Simulation summary

CuPd2F11 (Ibam) was studied in r2SCAN+rVV10, where its number of electrons in occupied 3d states per Cu atom equals 9.1, its E_F-referenced center of mass of the occupied Cu 3d partial DOS equals -2.01 eV, its number of electrons in occupied 4d states per Pd atom equals 7.5, its E_F-referenced center of mass of the occupied Pd 4d partial DOS equals -3.84 eV, its number of electrons in occupied 2p states per F atom equals 5.5 and its E_F-referenced center of mass of the occupied F 2p partial DOS equals -2.83 eV.
orthorhombic AgCuIrO₄ (Imma) was studied in r2SCAN+U, where its number of electrons in occupied 2p states per O atom equals 4.9 and its E_F-referenced center of mass of the occupied O 2p partial DOS equals -4.41 eV.
Within DFT (r2SCAN), tetragonal V₄RuRh₄ (I4/mmm) is found to have a number of electrons in occupied 3d states per V atom of 3.8, an E_F-referenced center of mass of the occupied V 3d partial DOS of -2.13 eV, a number of electrons in occupied 4d states per Ru atom of 7.3, an E_F-referenced center of mass of the occupied Ru 4d partial DOS of -3.09 eV, a number of electrons in occupied 4d states per Rh atom of 8.2 and an E_F-referenced center of mass of the occupied Rh 4d partial DOS of -3.36 eV.
Within r2SCAN+rVV10, tetragonal Gd₂ZnSb₄ (P4̄m2) is found to have a number of electrons in occupied 5s states per Sb atom of 1.6, an E_F-referenced center of mass of the occupied Sb 5s partial DOS of -9.31 eV, a number of electrons in occupied 5p states per Sb atom of 3.6 and an E_F-referenced center of mass of the occupied Sb 5p partial DOS of -2.69 eV.
Ni2PdSe4 (P-1) was studied in DFT (r2SCAN), where its number of electrons in occupied 3d states per Ni atom equals 8.7, its E_F-referenced center of mass of the occupied Ni 3d partial DOS equals -2.16 eV, its number of electrons in occupied 4d states per Pd atom equals 8.9, its E_F-referenced center of mass of the occupied Pd 4d partial DOS equals -3.54 eV, its number of electrons in occupied 4p states per Se atom equals 4.4 and its E_F-referenced center of mass of the occupied Se 4p partial DOS equals -4.00 eV.
Within DFT (r2SCAN), Ce2Tc3Cu (C2/m) is found to have a number of electrons in occupied 5d states per Ce atom of 2.6, an E_F-referenced center of mass of the occupied Ce 5d partial DOS of -2.36 eV, a number of electrons in occupied 4f states per Ce atom of 1.1, an E_F-referenced center of mass of the occupied Ce 4f partial DOS of -0.90 eV, a number of electrons in occupied 4d states per Tc atom of 6.1 and an E_F-referenced center of mass of the occupied Tc 4d partial DOS of -2.34 eV.
rhombohedral MgTiSn(PO₄)₃ (R3c) was studied in r2SCAN+U, where its number of electrons in occupied 3p states per P atom equals 1.0, its occupied P 3p band centre relative to the VBM equals -7.78 eV, its number of electrons in occupied 2p states per O atom equals 5.0 and its occupied O 2p band centre relative to the VBM equals -5.49 eV.
Within DFT (r2SCAN), tetragonal Mn₂CoPtN (P4/mmm) is found to have a number of electrons in occupied 2p states per N atom of 4.4 and an E_F-referenced center of mass of the occupied N 2p partial DOS of -6.19 eV.
Within DFT (r2SCAN), trigonal SrMgPt₂Zn₂ (P3̄m1) is found to have a number of electrons in occupied 5d states per Pt atom of 9.5, an E_F-referenced center of mass of the occupied Pt 5d partial DOS of -3.03 eV, a number of electrons in occupied 3d states per Zn atom of 10 and an E_F-referenced center of mass of the occupied Zn 3d partial DOS of -7.33 eV.
Pr2Br5 (P21/m) was studied in r2SCAN+rVV10, where its number of electrons in occupied 5d states per Pr atom equals 1.9, its number of electrons in occupied 4p states per Br atom equals 5.3 and its occupied Br 4p band centre relative to the VBM equals -4.33 eV.
Within r2SCAN+rVV10, tetragonal Bi₂Cu₂ScO₄S₂ (I4/mmm) is found to have a number of electrons in occupied 6s states per Bi atom of 1.7, an E_F-referenced center of mass of the occupied Bi 6s partial DOS of -9.17 eV, a number of electrons in occupied 6p states per Bi atom of 1.5, an E_F-referenced center of mass of the occupied Bi 6p partial DOS of -4.51 eV, a number of electrons in occupied 3d states per Cu atom of 9.6 and an E_F-referenced center of mass of the occupied Cu 3d partial DOS of -2.50 eV.
Within DFT (r2SCAN), monoclinic Ac₂PaNpN₆ (P2₁/c) is found to have a number of electrons in occupied 5f states per Pa atom of 1.7, an occupied Pa 5f band centre relative to the VBM of -1.77 eV, a number of electrons in occupied 6d states per Np atom of 1.9, an occupied Np 6d band centre relative to the VBM of -3.36 eV, a number of electrons in occupied 5f states per Np atom of 3.7 and an occupied Np 5f band centre relative to the VBM of -1.95 eV.
Within DFT (r2SCAN), LaPdAg4 (F-43m) is found to have a number of electrons in occupied 5d states per La atom of 2.4, an E_F-referenced center of mass of the occupied La 5d partial DOS of -2.46 eV, a number of electrons in occupied 4f states per La atom of 0.2, an E_F-referenced center of mass of the occupied La 4f partial DOS of -2.57 eV, a number of electrons in occupied 4d states per Pd atom of 9.5 and an E_F-referenced center of mass of the occupied Pd 4d partial DOS of -2.09 eV.
Within r2SCAN+U, trigonal K₃WCl₂F₆ (P3̄m1) is found to have a number of electrons in occupied 2p states per F atom of 5.5 and an occupied F 2p band centre relative to the VBM of -5.03 eV.
Within DFT (r2SCAN), orthorhombic SrZr₂N₃ (Immm) is found to have a number of electrons in occupied 4d states per Zr atom of 2.4, an E_F-referenced center of mass of the occupied Zr 4d partial DOS of -4.19 eV, a number of electrons in occupied 2p states per N atom of 4.2 and an E_F-referenced center of mass of the occupied N 2p partial DOS of -4.20 eV.
Within DFT (r2SCAN), monoclinic Ag₂ZnAl₂ (C2/c) is found to have a number of electrons in occupied 4d states per Ag atom of 9.8, an E_F-referenced center of mass of the occupied Ag 4d partial DOS of -5.91 eV, a number of electrons in occupied 3d states per Zn atom of 10, an E_F-referenced center of mass of the occupied Zn 3d partial DOS of -8.12 eV, a number of electrons in occupied 3p states per Al atom of 2.7 and an E_F-referenced center of mass of the occupied Al 3p partial DOS of -4.16 eV.
hexagonal KTlSc₂S₄ (P6̄m2) was studied in DFT (r2SCAN), where its number of electrons in occupied 3p states per K atom equals 6.0, its occupied K 3p band centre relative to the VBM equals -13.70 eV, its number of electrons in occupied 6s states per Tl atom equals 1.8, its occupied Tl 6s band centre relative to the VBM equals -4.41 eV, its number of electrons in occupied 6p states per Tl atom equals 0.9 and its number of electrons in occupied 3d states per Sc atom equals 1.6.
Within r2SCAN+rVV10, C18H14Cl2CoN2 (P2/c) is found to have a number of electrons in occupied 2p states per C atom of 2.8, an occupied C 2p band centre relative to the VBM of -5.37 eV, a number of electrons in occupied 3p states per Cl atom of 5.6 and an occupied Cl 3p band centre relative to the VBM of -2.22 eV.
α-TiNBr (Pmmn) was studied in r2SCAN+rVV10, where its number of electrons in occupied 3d states per Ti atom equals 2.2, its occupied Ti 3d band centre relative to the VBM equals -3.35 eV, its number of electrons in occupied 2p states per N atom equals 4.1, its occupied N 2p band centre relative to the VBM equals -3.22 eV, its number of electrons in occupied 4p states per Br atom equals 5.3 and its occupied Br 4p band centre relative to the VBM equals -2.35 eV.
Within r2SCAN+rVV10, monoclinic C₁₅H₁₅BrN₄ (P2₁/m) is found to have a number of electrons in occupied 4p states per Br atom of 5.7 and an occupied Br 4p band centre relative to the VBM of -0.13 eV.
Within r2SCAN+rVV10, monoclinic YCuTe₂ (P2/m) is found to have a number of electrons in occupied 4d states per Y atom of 2.0, a number of electrons in occupied 3d states per Cu atom of 9.8, an occupied Cu 3d band centre relative to the VBM of -2.68 eV, a number of electrons in occupied 5s states per Te atom of 1.7, an occupied Te 5s band centre relative to the VBM of -11.51 eV and a number of electrons in occupied 5p states per Te atom of 4.6.
Within DFT (r2SCAN), tetragonal Sr₂Pt₃ZnGe₄ (P4̄m2) is found to have a number of electrons in occupied 4p states per Ge atom of 3.2 and an E_F-referenced center of mass of the occupied Ge 4p partial DOS of -3.35 eV.
Mn3CoAs2 (P-4m2) was studied in DFT (r2SCAN), where its number of electrons in occupied 4p states per As atom equals 4.2 and its E_F-referenced center of mass of the occupied As 4p partial DOS equals -4.70 eV.
orthorhombic CaAuGe (Pnma) was studied in DFT (r2SCAN), where its number of electrons in occupied 5d states per Au atom equals 9.7, its E_F-referenced center of mass of the occupied Au 5d partial DOS equals -5.11 eV, its number of electrons in occupied 4s states per Ge atom equals 1.6, its E_F-referenced center of mass of the occupied Ge 4s partial DOS equals -8.69 eV, its number of electrons in occupied 4p states per Ge atom equals 3.6 and its E_F-referenced center of mass of the occupied Ge 4p partial DOS equals -2.93 eV.